r2SCAN ΔSCF on r2SCAN+rVV10 geometries gives a surface Hf atom (bonded to 5 F and O, and to Cl of the adsorbate; 1.7 Å below the adsorbate-free surface's top heavy atom) beside reacted SiCl4 (split into Cl3Si (on O) and Cl (on Hf)) on amorphous HfO2 surface at a coverage of 6.7 F atoms per nm² (surface coverage 0.84 nm⁻²) (remark: its lab check passed, but had no case like this; one small patch, and a learned potential made the glass; the surface is metastable, as it has a lower form; its calibration, in a metal, may not carry over; other products may be lower; less sure for a transition metal in a compound) a Hf 4f7/2 BE (vs. E_vac of the adsorbate-free surface, one-point calibration to experiment) of 23.05 eV.